Simulation summary

Task: estimate the DD-RSH-CAM result for a substitutional Ga impurity at the Ta site in ferroelectric lithium tantalate (R3c, no. 161) (remark: the carriers may be the host's own; a charge may not be stable; a further charge may be stable).
Answer: most positive stable charge state 4 e

Task: estimate the HSE06 hybrid DFT result for a substitutional Ge impurity at the Al site in AlN (aluminum nitride) (remark: this method missed its lab check).
Answer: most positive stable charge state 1 e and lowest stable net charge -1 e

Task: estimate the r2SCAN+rVV10 with HSE06 band edges result for a substitutional N impurity at the Te site in 2H-molybdenum ditelluride (P6_3/mmc, no. 194) (remark: this method missed its lab check).
Answer: most positive stable charge state 0.00 e and lowest stable net charge -1 e

Task: estimate the HSE06 hybrid DFT result for a substitutional Sc impurity at the Ca site in fluorite calcium fluoride (remark: this method missed its lab check).
Answer: most positive stable charge state 1 e

Task: estimate the r2SCAN+rVV10 with HSE06 band edges result for Sb on Te's site in ZnTe (F-43m) (remark: a further charge may be stable; this method missed its lab check).
Answer: most positive stable charge state 0.00 e and lowest stable net charge -1 e

Task: estimate the HSE06 hybrid DFT result for a substitutional Pd impurity at the B site in h-boron nitride.
Answer: most positive stable charge state 1 e and lowest stable net charge -3 e

Task: estimate the HSE06 hybrid DFT result for interstitial W in HfZrO4 (Cmmm) (remark: a lower state may be missing; this method missed its lab check).
Answer: most positive stable charge state 6 e

Q: What does r2SCAN+rVV10 with HSE06 band edges give for a substitutional O impurity at the Sb site in AlSb (aluminum antimonide) (remark: this method missed its lab check)?
A: The most positive stable charge state is 1 e and the lowest stable net charge is -1 e.